FeCsSe2 (C2/c) | r2SCAN+rVV10 | elastic shear modulus: 12 GPa | E-modulus: 30 GPa
ZnLu2S4 (Fd-3m) | DFT (r2SCAN) | elastic shear modulus: 35 GPa | E-modulus: 92 GPa
VMnO4 (Cm) | r2SCAN+U | elastic shear modulus: 56 GPa | E-modulus: 142 GPa
Co4Ni2Cu11 (R-3m) | DFT (r2SCAN) | elastic shear modulus: 67 GPa | E-modulus: 179 GPa
GaSiSbSe (R3m) | r2SCAN+rVV10 | elastic shear modulus: 21 GPa | E-modulus: 51 GPa
Mg3KCs2P3 (P4/nmm) | r2SCAN+rVV10 | elastic shear modulus: 21 GPa | E-modulus: 52 GPa
WZrN2 (C2/m) | DFT (r2SCAN) | elastic shear modulus: 155.9 GPa | E-modulus: 399 GPa
Al3CuNi3Si5 (R3m) | DFT (r2SCAN) | elastic shear modulus: 79 GPa | E-modulus: 201 GPa
monoclinic wolframite-type CuWO4 (P2/c) | r2SCAN+U | elastic shear modulus: 59 GPa | E-modulus: 156 GPa
Bi2Sn2SrAs2 (R-3m) | DFT (r2SCAN) | elastic shear modulus: 24 GPa | E-modulus: 57 GPa
SbAs3Te6 (P21/m) | r2SCAN+rVV10 | elastic shear modulus: 9 GPa | E-modulus: 23 GPa
rock-salt chromium nitride (Fm-3m) | DFT (r2SCAN) | elastic shear modulus: 193.5 GPa | E-modulus: 468 GPa [lab value: Young's modulus 400 GPa (B1-NaCl)]